formula & symmetry & case & functional & remark & result \\
\hline
zinc-blende AsGa & F-43m, cubic & Si$_{As}$-H$_{i}$ complex, lowest-energy configuration for each charge state & HSE06 hybrid DFT & - & relaxation volume in charge state 0 9.3 Å^3; biaxial strain coefficient of the formation energy, (001) plane, tensile strain positive, charge state q = 0 -48 meV/%; strain derivative of the defect formation energy for uniaxial stress along [110] (tensile strain positive), charge state 0, minimum over defect orientations -34 meV/%; dE_f/dε for uniaxial stress ∥ [110] (ε > 0 in tension, q = 0, max. over orientations) -13 meV/% \\
individual Cr adatom at the Ag(111) B-step with triangular microfacets & - & - & transition-state theory on RPBE with r²SCAN+rVV10's prefactor & the same calculation in r2SCAN+rVV10 missed its lab check on barriers; the prefactor is assumed, and may be tenfold off & push-out rate per path for descending the step at 25 °C 2.7e+10 s⁻¹; push-out rate per path for descending the step at 100 °C 6.2e+10 s⁻¹ \\
Ni(CH2CHCH2)(CH2CHCH) adsorbed on Al-terminated Ni2Al3(10-11) & - & - & r²SCAN+rVV10//rev-vdW-DF2 & the same calculation in rev-vdW-DF2 missed its lab check & E$_{form}$ (ref. Ni(s), CH$_4$(g), H$_2$(g)) 4.29 eV \\
beta-Ga$_2$O$_3$ & C2/m, monoclinic & Mg$_{Ga}$-v$_{Ga}$ complex, Ga site of CN 4 (mean Ga–O 1.84 Å) plus Ga site of CN 6 (mean Ga–O 2.00 Å), net spin 1 μB at charge +1, 2 μB at charge 0, metastable at charges +1 and 0 & HSE06 + one-dimensional multiphonon theory & the same atoms are lower as another defect; may be a broken-symmetry spin state; one charge is never the lowest (negative U); the pair isn't bound at some charges; the carrier changes its orbital on the way; the host also self-traps holes; from an extrapolated curve; such values missed their lab check badly, and real capture can be far faster & σ$_p$(T = 300 K) for direct multiphonon capture of a hole at a defect of charge 0 4.3e-15 cm²; σ$_p$(T = 150 K) for direct multiphonon capture of a hole at a defect of charge 0 6.9e-15 cm²; σ$_p$(T = 450 K) for direct multiphonon capture of a hole at a defect of charge 0 3.1e-15 cm²; C$_p$ (300 K, direct multiphonon capture, defect charge q = 0 before capture) 2.6e-08 cm³/s; local Arrhenius activation energy of the cross-section for capturing a hole at charge 0, near 300 K -0.02 eV \\